First-principles data

formula, space group, method, formation energy [eV per atom]
Co-Pd-Ga compound CoPd₇Ga₄, Pm, LDA, -0.57
Rh2Si2Se, P2/m, r2SCAN+rVV10, -0.68
LaAu₂InO₄ (lanthanum gold indium oxide), P1̄, r²SCAN, -1.73
Mg₂(CH₂O₂N)(BO₃), Ama2, r2SCAN+rVV10, -1.93
Ca-Fe-Sn compound Ca₃Fe₄Sn₁₃, Pm3̄n, LDA, -0.25
BiCoMn₂O₆ (bismuth cobalt manganese oxide), P2₁/c, r2SCAN+U+rVV10, -1.64
Cr-Co-Ga compound Cr₃Co₇Ga₆, R3̄m, r²SCAN, -0.09
InAl₂TiO₆ (indium aluminum titanium oxide), Pna2₁, r2SCAN+U, -2.94
Fe₂MoO₆ (iron molybdenum oxide), C222, r2SCAN+U, -1.69
YRhSb (yttrium rhodium antimonide), Pnma, r²SCAN, -1.12
Cs₃MnI₅ (cesium manganese iodide), I4/mcm, r2SCAN+U+rVV10, -1.50
La₂Mn₃ZnGe₄ (lanthanum manganese zinc germanide), P4̄m2, r²SCAN, -0.63
RhOSe, P-3m1, r2SCAN+rVV10, -0.45
Bi₂Co₂O₅ (bismuth cobalt oxide), Ima2, r2SCAN+U+rVV10, -1.22
Ag₂MgO₂ (silver magnesium oxide), Ibam, r²SCAN, -1.13
Zn₃AlAs₃ (zinc aluminum arsenide), P4/nmm, r2SCAN+rVV10, -0.16
MoCoSi (molybdenum cobalt silicide), Cmcm, r²SCAN, -0.42
Sc-Zr-V-Fe compound ScZrVFe₃, P6₃mc, r²SCAN, -0.14
AlHf₂O₃ (aluminum hafnium oxide), P1̄, r²SCAN, -2.87
GaTi3O6, P-1, r2SCAN+U, -2.84
Ca-Ti-Cu compound Ca₃Ti₃Cu₄, P6₃/m, r²SCAN, 0.20
AcCuO₂ (actinium copper oxide), R3̄m, r2SCAN+rVV10, -2.46
FeGeSi, Cmce, r²SCAN, -0.02
chalcopyrite ZnGeSb₂, I4̄2d, r2SCAN+D4, -0.04
SnS6, P-1, r2SCAN+rVV10, -0.20
Ca-Rh-Bi compound Ca₃RhBi₃, P2₁/m, r2SCAN+rVV10, -0.78
Ta₂O₂N, P6₃/m, r²SCAN, -2.25
NbCo₂As₃ (niobium cobalt arsenide), Pmn2₁, r2SCAN+rVV10, -0.41
Sr₂FeAuS₄ (strontium iron gold sulfide), Pmc2₁, r²SCAN, -1.39
Ti2AuGa, P4/mmm, r²SCAN, -0.48
Ba₂CrRuO₆ (barium chromium ruthenium oxide), R3̄m, r²SCAN, -2.41
K₃BiO₄ (potassium bismuth oxide), P2/c, r²SCAN, -1.44